DFT results

With HSE06 on r2SCAN geometries, we obtain for an O atom (bonded to 1 In, 1 Ga and 2 Zn; 3.75 Å from the defect) at interstitial H (charge -1; as a hydroxyl; nearest metals Zn at 2.3 Å, Zn at 2.4 Å, Zn at 2.5 Å, In at 2.5 Å and Zn at 2.8 Å) in amorphous mixed oxide of indium, gallium and zinc in the atomic proportions 5:1:6 (remark: such values missed their lab check; a learned potential made the glass; it may ionize in a larger cell; metals trap two of the electrons, and in HSE06 such forms are almost never as stable as charge +1) a quadrupole coupling C_Q of ¹⁷O of -1.72 MHz.
Calculations on interstitial C in beta-Ga2O3 (C2/m) (charge +1, spin 1/2, about C1 symmetry, nucleus: Ga with 6 O at 1.91 to 2.10 Å, 2.76 Å from the atom with the most spin) with PBEsol on HSE06 geometries (remark: this charge is never the stable one) yield a quadrupole coupling eQVzz/h of ⁶⁹Ga of 14.4 MHz and a net spin on the atom (in its Voronoi cell) of 0.011 electrons.
With transition-state theory on rev-vdW-DF2//r2SCAN+rVV10, we obtain for the etch step (*N)2SiCl2 + HF(g) → (*N)SiCl2F + *NH (HF breaking the Si-N back bond; once the site has reacted with 1 HCl; the site also has a dative bond to *NH2) on β-Si3N4(0001) with 6.0 Cl and 6.0 NH per nm² (1.50 nm² cell) (remark: r2SCAN+rVV10 missed its lab check on barriers; a barrierless path may exist; includes the relief of any strain from the step before) a log10 of the rate of crossing the barrier in s⁻¹ (from the gas at 1 Torr, per free site, 25 °C) of -5.5, a log10 of the rate of crossing the barrier in s⁻¹ (from the gas at 1 Torr, per free site, 250 °C) of -2.2 and a log10 of the rate of crossing the barrier in s⁻¹ (from the gas at 1 Torr, per free site, 600 °C) of -0.4.
Calculations on the reaction O-H* + TiBr4 → O-TiBr3* + HBr (first ligand exchange) on hydroxylated α-Al2O3(0001), with 15.3 bridging OH per nm² (1.37 nm² cell) with r2SCAN+rVV10 (remark: this method missed its lab check on barriers) yield an activation barrier (from the adsorbed state) of 1.00 eV, a transition-state energy (relative to the separated reactants) of -0.28 eV, a reverse barrier (from the adsorbed state) of 1.24 eV and an overall barrier (largest rise from any state to a later one, desorption included) of 1.00 eV.
Calculations on V_N near the HfO2/GaN(0001) interface (0.9 Å into the GaN from interface 2, the N face, (000-1), of GaN against HfO2, at a site bonded to 3 Ga + 1 Hf, Fermi level at the VBM of GaN, against N2 molecules) with HISS (remark: one site in one model; not checked against measurements) yield a formation energy (charge +1) of 0.59 eV, a formation energy (charge 0) of 3.93 eV, a formation energy (charge -1) of 7.02 eV, a formation energy (charge -2) of 11.34 eV and a formation energy (charge -3) of 15.18 eV.
Calculations on Mn adatom on monolayer MoS2, biaxial tensile strain ε = 3%, single-adatom limit with r2SCAN+rVV10 (remark: this method missed its lab check on barriers; may depend on the cell and k-mesh; assumes that the spin changes freely along the path; functionals disagree on its spin) yield a hopping diffusion barrier in the easiest direction of 0.267 eV.
With harmonic transition-state theory on rev-vdW-DF2, we obtain for RuOF4* → RuOF3* + F* on Ru(0001) precovered with 7.9 CO/nm² (surface cell area 1.02 nm²) (remark: this method missed its lab check on clean surfaces' barriers; may be too fast, as any rise to the separated fragments isn't counted) a log10 of the forward rate constant in s⁻¹ (200 °C) of 10.4, a log10 of the forward rate constant in s⁻¹ (300 °C) of 10.9, a log10 of the forward rate constant in s⁻¹ (400 °C) of 11.3 and a log10 of the reaction probability per collision from the gas (300 °C, if the layer doesn't block it) of 0.0.
Calculations on an O atom (bonded to 1 In and 3 Zn; 2.50 Å from the defect) at an O vacancy holding one H (charge -1; as H on metal; the missing O was bonded to 1 In, 1 Ga and 1 Zn; nearest metals Zn at 1.5 Å, Ga at 1.8 Å, In at 2.0 Å, Ga at 2.7 Å and Zn at 3.5 Å) in amorphous mixed oxide of indium, gallium and zinc in the atomic proportions 2:1:1 with r²SCAN (remark: not checked against measurements; a learned potential made the glass; the structure isn't a minimum in HSE06; it may ionize in a larger cell; metals trap two of the electrons, and in HSE06 such forms are almost never as stable as charge +1; without the cell's charged background, about 0.2 eV higher per unit of positive charge; with the core hole its sign may differ) yield an initial-state O 1s binding-energy shift (relative to its element's mean in the defect-free film) of -0.07 eV and an initial-state O 1s binding-energy shift (relative to the same atom without the defect) of -0.10 eV.
With r2SCAN molecular dynamics, we obtain for one impact of a neutral 25 eV Ar atom on Si(111) bearing one H on each top Si atom, 5.2 per nm² of these then exchanged for Br (normal incidence, impact parameter 0.73 Å to Br (2.2 Å above the top) and 0.72 Å to Si (at the top), slab at 0 K, depths below the host's highest atom, negative above it) (remark: one trajectory, not a mean) a gain in potential energy (at 1.2 fs) of -0.02 eV, a gain in potential energy (at 7.1 fs) of 0.03 eV, a gain in potential energy (at 13 fs) of 0.65 eV, a gain in potential energy (at 19 fs) of 4.56 eV, a gain in potential energy (at 26.9 fs) of 14.81 eV and a gain in potential energy (at 28.5 fs) of 13.98 eV.
With PBEsol, we obtain for a substitutional sulfur impurity in diamond-cubic germanium (Fd-3m, #227) (charge state +2) (remark: from a small supercell, whose images affect the defect strongly; the host's gap nearly or wholly closes in this functional; the force constants are rough; sensitive to a small gap between the defect's levels) an on-site force constant of S (in any direction) of 4.9 eV/Å².
Calculations on a substitutional gold impurity at the tin site in rutile tin dioxide (charge -1, spin 1, about D2h symmetry, nucleus: Sn with 6 O at 2.02 to 2.07 Å, 3.72 Å from the atom with the most spin, mean of 4 alike) with DD-PBE0 on HSE06 geometries (remark: the ground state is unsure; the isotropic part lacks core polarization) yield an isotropic ¹¹⁹Sn hyperfine coupling a of -17.1 MHz and an axial ¹¹⁹Sn hyperfine coupling b (A∥ = a + 2b) of -2.76 MHz.
Calculations on F trapped at a vacancy of C in Ti2CN (I41/amd) (F next to 6 Ti, one N atom moved from its own site to a site of C, including the vacancy's formation, F taken from HF with release of H2, removed C referred to the pure element) with RPBE on rescaled r2SCAN geometries (remark: not checked against measurements) yield a solution energy (without zero-point energy) of 0.25 eV and a solution energy (with zero-point energy from r2SCAN) of 0.19 eV.
With transition-state theory on PBEsol with r2SCAN+rVV10's prefactor, we obtain for Pb/1T-PtSe2 monolayer (single adatom) (remark: the same calculation in r2SCAN+rVV10 missed its lab check on barriers) a rate per path of hopping in the easiest direction (25 °C) of 3e+09 s⁻¹, a rate per path of hopping in the easiest direction (100 °C) of 9.8e+09 s⁻¹ and a rate per path of hopping in the easiest direction (250 °C) of 3.9e+10 s⁻¹.
With rev-vdW-DF2, we obtain for MoF6 on Si/Mo(321) at an Si precoverage of 5.4 atoms/nm² (surface cell area 1.11 nm²) (remark: this method missed its lab check on clean surfaces) an adsorption energy (negative if bound) of -2.01 eV.
Calculations on the gas-phase oxidative addition Pt(CH3)2(cod) + HBr → PtH(CH3)2(cod)Br (cod: 1,5-cyclooctadiene) with ωB97X-D3(BJ) (remark: the path may end in a higher isomer of the product) yield a reaction entropy at 298 K and 1 bar of -146.9 J/(mol K) and a zero-point contribution to the reaction enthalpy of 16.7 kJ/mol.
Calculations on water-induced Ge–Si bond scission in aqueous GeH2(SiH3)-SiH3 (a molecular model of SiGe) (+6 explicit H2O, pure H2O, direct, no adduct) with LC-ωPBE-D3(BJ)/SMD//B3LYP-D4 (remark: this method missed its lab check) yield a Gibbs energy of the reactant complex relative to the separated reactants (25 °C) of 15.1 kJ/mol, a Gibbs energy of the intermediate relative to the separated reactants (with the bond broken and a new group on the center, 25 °C) of 199.1 kJ/mol and a Gibbs energy of the product complex relative to the separated reactants (25 °C) of 33.5 kJ/mol.
Calculations on an orthorhombic (Pca2_1) Hf0.5Zr0.5O2(001) ferroelectric capacitor with Mo(110) electrodes at zero bias (8 cation planes thick, ordered alloy, bcc Mo strained to fit the film, abrupt single-domain model, polarization counted from cubic fluorite, with W in place of all the outermost cations and 1 O added for each outermost cation at its top interface, at the bottom electrode) with PBEsol on r2SCAN+rVV10 geometries (remark: the same calculation in r2SCAN+rVV10 missed its lab check; includes any change in the interface's bonding) yield a change in the electron barrier on polarization switching (pointing away from the electrode minus toward it) of 0.14 eV.
Calculations on interstitial fluorine in tungsten disilicide (WSi2) (I4/mmm, #139) (F at its most stable position, relative to F2 gas) with r2SCAN+rVV10 on rescaled r2SCAN geometries (remark: not checked against measurements) yield a solution energy (without zero-point energy) of 2.81 eV and a solution energy (with zero-point energy from r2SCAN) of 2.86 eV.
Calculations on Al2SeTe2 quintuple layer of α-In2Se3 type (Te-Al-Te-Al-Se from the top) (the polar form is the one with its fourfold metal below, in a form with sixfold metals and the middle anion off-centre, on the polar form's lattice) with PBEsol (remark: not checked against measurements; rough, as the gap is nearly or fully closed; the gap closes away from the polar form, so it's sensitive to the k-mesh) yield an energy relative to the polar form of -3.82 meV per 5-atom cell.
With PBEsol on HSE06 geometries, we obtain for Ag on Hf's site in HfZrO4 (Pc) (polar orthorhombic phase, Hf and Zr in alternate (001) planes, charge +1, spin 1, about C1 symmetry, nucleus: O with 2 Zr at 2.10 to 2.11 Å, 1 O at 2.19 Å and 1 Hf at 2.67 Å, 4.67 Å from the atom with the most spin) (remark: a lower, rearranged state exists) an isotropic ¹⁷O hyperfine coupling a of -13.6 MHz, an axial ¹⁷O hyperfine coupling b (A∥ = a + 2b) of -37.1 MHz, a quadrupole coupling eQVzz/h of ¹⁷O of -7.74 MHz and a net spin on the atom (in its Voronoi cell) of 0.474 electrons.
With RPBE, we obtain for W interface diffusion at the Mo(110) ∥ TaN(0001) CSL interface (WC-type TaN, Ta termination) (15:14 lattice match, 0.4° rotation, strains of 1.4% and -0.7% in TaN) (remark: the same calculation in r2SCAN missed its lab check; an idealized interface) an activation energy including any defect formation (along [-111]) of 4.30 eV, an activation energy including any defect formation (along [1-12]) of 4.00 eV, an activation energy in the easiest direction minus the bulk's of -0.21 eV and an activation energy in the easiest direction minus the bulk's, plus the segregation energy of -0.23 eV.
With r²SCAN, we obtain for interstitial H near the SiO2/Si(001) interface (interface 1, 0.5 Å into the Si, coordinated by 2 Si in charge state +1 and 1 Si in charge state -1, Fermi level at the valence-band maximum of Si, relative to the H2 molecule) (remark: one site in one model; its depth differs with its charge; not checked against measurements) a formation energy (charge +1) of 0.77 eV and a formation energy (charge -1) of 1.93 eV.
With r2SCAN molecular dynamics, we obtain for one impact of a neutral 50 eV Ar atom on monolayer WSe2 (incidence along the surface normal, lateral distance 1.12 Å to an Se at the top and 1.16 Å to a W 1.7 Å below the top, slab temperature 0 K) (remark: not checked against measurements; one trajectory, not a mean) a rotational and vibrational kinetic energy of the Se2 ejected from the front (as it comes clear) of 1.22 eV.
With HSE06 on r2SCAN geometries, we obtain for a Zn atom (bonded to 4 O; 2.76 Å from the defect) at an O vacancy holding one H (charge +1; as H on metal; the missing O was bonded to 1 In and 3 Zn; nearest metals Zn at 1.7 Å, Zn at 2.0 Å, Zn at 2.3 Å, In at 2.8 Å and In at 3.1 Å) in non-crystalline In-Zn oxide of metal composition In:Zn = 1:2 (remark: such values missed their lab check; a learned potential made the glass; includes a lasting rearrangement of the glass; the sign means little, as η is near 1) a quadrupole coupling C_Q of ⁶⁷Zn of -13.2 MHz.